We ran PBEsol on LaFeSi2 (0 0 1) (Cmcm) (4.0 Å thin film) and found that its net magnetic moment is 0.40 μB per atom.
When the (110) surface of Cd2OSe (I-42d) (5.9 Å film) is calculated with SevenNet-0+D3(BJ) (machine-learned potential), the surface energy is 0.59 J/m².
When a Hg atom occupying a Ga lattice site (HgGa) in ordered ZrPtGa0.5Al0.5 (P-6m2) (1/6 substitution) is calculated with r2SCAN, the density of states within about 0.4 eV of the Fermi level is 0.609 states/eV per atom.
When a neutral interstitial H atom (H_i) in ScFe5Ga7 (Imm2) (periodic cell with 26 atoms) is calculated with MGGAC, the density of states within about 0.4 eV of the Fermi level is 0.400 states/eV per atom, the spin polarisation near the Fermi level is -23.16 %, the net spin moment of the cell is 23.14 μB and the largest spin moment on one atom is 2.727 μB.
When Cs2CaMgBi2 (P-4m2) is calculated with HSE06, the hole mass (harmonic mean over directions) is 0.645 m_e.
When VPt3 (3 1 1) (Pm-3m) (4.7 Å thin film) is calculated with HSE06, the density of states within about 0.2 eV of the Fermi level is 0.360 states/eV per atom, the spin polarisation near the Fermi level is 28.12 % and the largest spin moment on one atom is 1.733 μB.
We ran HSE12s on a neutral Fe antisite on the Pt site (FePt) (next to 10 Fe and 2 Mn) in MnFe8Pt3 (Cmmm) (periodic cell with 24 atoms) (remark: not the ground state; doubtful: the run may have ended in a false, metastable or unconverged electronic or spin state) and found that its density of states within about 0.4 eV of the Fermi level is 0.272 states/eV per atom, its spin polarisation near the Fermi level is -34.06 %, its net spin moment of the cell is 63.91 μB and its largest spin moment on one atom is 4.085 μB.
When a neutral S vacancy (VS) (site 4 of 8) in Hf2TiSnS8 (P3m1) (36 atoms per supercell, pure elements as reference) is calculated with r2SCAN+D3(BJ), the formation energy is 1.85 eV.
We ran HSE06 on NaAcTe2 (11-20) (R-3m) (7.1 Å thin film) and found that its electron affinity is 2.68 eV.
We ran PET-MAD-S 1.6+D3(BJ) (machine-learned potential) on a 2D form of ThNAt (P4/nmm) (layer number N = 1) and found that its cleavage energy is 0.36 J/m².
When W substituting for Ga in beta-GaSe (P63/mmc) (1 in 16) is calculated with rVV10 (remark: doubtful: the moment doesn't fit the electron count, so bands are partly filled on this k-mesh), the net spin moment of the cell is 0.722 μB and the largest spin moment on one atom is 0.428 μB.
When a neutral Te antisite on the Ge site (TeGe) in ordered Sn0.25Ge0.75Te (R3m) (periodic cell with 32 atoms) is calculated with HSE06, the computed gap between filled and empty levels is 0.000 eV.
We ran r2SCAN+D4 on Au5Ag4 (1 0 0) (I4/mmm) (17.3 Å thin film) and found that its work function is 4.70 eV.
When MgCd2SSe2 (0 1 0) (Imm2) (12.6 Å thin film) is calculated with PBEsol+D3(BJ), the electron affinity is 4.39 eV.
We ran r2SCAN on Ga substituting for Mg in MgHgSe2 (Pna21) (1 in 8) and found that its lattice constant a is 7.436 Å, its lattice constant b is 8.562 Å, its lattice constant c is 7.030 Å, its mean distance from the doped site to its 4 nearest neighbours is 2.454 Å and its change in volume per atom is 0.427 %.
We ran r2SCAN+rVV10 on a Cd atom occupying a Zn lattice site (CdZn) (6-fold site) in ZrNiZn3 (P-1) (1/18 substitution) (remark: doubtful: it includes the strain energy of another functional's geometry) and found that its substitution energy is 0.48 eV.
We ran PBEsol on CaMg2P2O8 (P-3) (remark: doubtful) and found that its hole mass (harmonic mean over directions) is 3.922 m_e.
We ran MACE-MPA-0 (machine-learned potential) on a neutral Ba vacancy in Ba2ZrSnO6 (P4/mmm) (30-atom cell, from the pure elements) and found that its formation energy is 7.90 eV.
We ran r2SCAN on a (100) film of PdAg3 (about 12 Å thick ({0001} on the underlying hexagonal axes), with Au for the outermost Ag) and found that its work function is 5.08 eV.
We ran r2SCAN on Fe4Co (10-10) (P-3m1) (4.2 Å thin film) and found that its computed band gap is 0.00 eV.
We ran HSE06 on CaMg6VO8 (P4/mmm) (remark: doubtful) and found that its computed widest gap near the Fermi level is 2.317 eV.
We ran PBEsol on a neutral Hf antisite on the Cu site (HfCu) in Hf5CuSb3 (P6_3/mcm) (36 atoms per supercell, pure elements as reference) and found that its formation energy is 2.70 eV.
We ran PBEsol on Ba2Au5Sb2As (P-4m2) (remark: doubtful) and found that its density of states within about 0.4 eV of the Fermi level is 0.318 states/eV per atom.
We ran PBEsol on a neutral Ru vacancy in Nb2RuPd5 (Pbam) (32-atom cell, from the pure elements) and found that its formation energy is 2.50 eV.
When a neutral Ta antisite on the vanadium site (Ta_V) (site 3 of 3) in VTaC2 (P4mm) (48 atoms per supercell, pure elements as reference) is calculated with r2SCAN, the formation energy is -0.36 eV.
When a neutral Hf vacancy (VHf) (site 4 of 4) in ordered Hf1.25Zr0.25Ti0.5N (P1) (36 atoms per supercell, pure elements as reference) is calculated with r2SCAN, the formation energy is 4.00 eV.
We ran PET-OMAD-S (machine-learned potential) on a neutral W vacancy (VW) (site 1 of 3) in NbW3SSe7 (Pm) (24 atoms per supercell, pure elements as reference) (remark: doubtful: it includes the strain energy of another functional's geometry) and found that its formation energy is 4.34 eV.
We ran HSE06 on Rb2TlBr3 (0 1 0) (Immm) (10.1 Å thin film) and found that its computed band gap is 4.73 eV.
When Pb2PdCl6 (P21/c) is calculated with BEEF-vdW, the computed smallest direct gap is 1.634 eV.
We ran r2SCAN on a neutral As antisite on the In site (AsIn) (site 6 of 6) in In6NAs5 (P3m1) (periodic cell with 36 atoms) and found that its mean outward shift of the defect site's first shell of neighbours is -0.037 Å and its largest shift of a host atom is 0.062 Å.
We ran HSE06 on Hf substituting for Mn in MnAl (P4/mmm) (1 in 16) (remark: doubtful: the cell isn't fully relaxed) and found that its density of states within about 0.4 eV of the Fermi level is 0.390 states/eV per atom, its spin polarisation near the Fermi level is -30.98 %, its net spin moment of the cell is 57.32 μB and its largest spin moment on one atom is 4.179 μB.
When the (100) surface of Pb5CdS6 (C2/m) (10.1 Å film) is calculated with EV93, the electron affinity is 3.67 eV.